| Crystal | Case | Functional | Remark | Result |
|---|---|---|---|---|
| m-HfO₂(1̄11) (bare, then O exchanged for 2 F, 3.1/nm²) | recoil ejection of HfF from the surface, outward-normal kick to the whole HfF group incl. shared ligands, 4 Hf-O, 2 Hf-F and 1 F-Hf bonds to the surface, Hf 1.78 Å below the highest atom, 1.31 nm² cell, 0 K, one trajectory, 16.55 eV recoil, departing fragment = kicked atoms plus ligands that stayed on them, minus any that broke away | r²SCAN molecular dynamics | may be off, as the trajectory didn't conserve energy well | sphere-projected magnetic moment of the leaving fragment at 150.43 fs 0.00 μ_B; sphere-projected magnetic moment of the leaving fragment at 206.83 fs 0.00 μ_B; sphere-projected magnetic moment of the leaving fragment at 281.67 fs 0.00 μ_B |
| fluorinated monoclinic ZrO2(001), with 7.5 bridging F per nm² | recoil ejection of ZrF from the surface, kick along the outward normal to the group ZrF as a whole with ligands that it shared with its neighbours, which has 4 Zr-O, 1 Zr-F and 1 F-Zr bonds to the surface and whose Zr lies 1.14 Å below the highest atom, 1.07 nm² cell at 0 K, one trajectory after a recoil of 12.28 eV, the departing fragment being the kicked atoms with any ligands that hung on them, less any that have broken away | r²SCAN molecular dynamics | may be off, as the trajectory didn't conserve energy well | sphere-projected magnetic moment of the leaving fragment at 149.72 fs 0.00 μ_B; sphere-projected magnetic moment of the leaving fragment at 212.71 fs 0.00 μ_B |
| H-passivated Si(111) (one H per top-layer Si) after substitution of I for H at 2.6 nm⁻² | recoil ejection of SiI from the surface, kick along the outward normal to the group SiI as a whole, which has 3 Si-Si bonds to the surface and whose Si lies 2.48 Å below the highest atom, 1.15 nm² cell at 0 K, one trajectory after a recoil of 29.13 eV, the departing fragment being the kicked atoms with any ligands that hung on them, less any that have broken away | r²SCAN molecular dynamics | - | sphere-projected magnetic moment of the leaving fragment at 8.78 fs 0.00 μ_B; sphere-projected magnetic moment of the leaving fragment at 17.82 fs 0.00 μ_B; sphere-projected magnetic moment of the leaving fragment at 27 fs 0.21 μ_B; sphere-projected magnetic moment of the leaving fragment at 36.32 fs 0.26 μ_B; sphere-projected magnetic moment of the leaving fragment at 45.8 fs 0.16 μ_B; sphere-projected magnetic moment of the leaving fragment at 55.47 fs 0.16 μ_B |